Simulation summary

When Na6OS2 (space group P-3m1, trigonal) is calculated with r²SCAN+D4, the electron band mass is 0.30 m_0.
When ordered GaAs0.8Sb0.2 (space group R3m, rhombohedral) is calculated with WC, the formation energy from the elements is -0.27 eV atom⁻¹.
We ran DFT-LDA on HfCu2Zn (space group Fm-3m, cubic) and found that its bulk modulus B0 is 162 GPa.
When NbRuCuAl (space group F-43m, cubic) is calculated with r²SCAN-L, the formation energy from the elements is -0.31 eV atom⁻¹.
When BaSrScNbO6 (space group Cm) is calculated with r2SCAN meta-GGA, the a-axis length is 9.981 Å, the unit cell dimension b is 5.771 Å, the length of lattice vector c is 5.781 Å, the density ρ is 5.611 g/cm^3, the avg. NN distance rNN is 2.141 Å and the interaxial angle β in the conventional cell is 125.3 °.
When TiNbGe (space group P4/nmm, tetragonal) is calculated with MS2, the formation energy from the elements is -0.56 eV atom⁻¹.
We ran DFT (PBEsol) on HfSnO4 (space group Cmmm, orthorhombic) (external pressure of 5 GPa) (remark: without LO-TO splitting) and found that its highest optical phonon frequency at Γ is 788 1/cm.
When Na2AlGaTe4 (space group I-42m, tetragonal) is calculated with r²SCAN-L, the harmonic mean of the directional hole effective masses is 0.547 m_0.